DFT results

Calculations on Na6In5SnSb6 (P31m) with r²SCAN yield a volume of 32.1 Å³ per atom.

Calculations on HoAgSe2 (P212121, #19) with r2SCAN+rVV10 yield a volume of 24.1 Å³ per atom.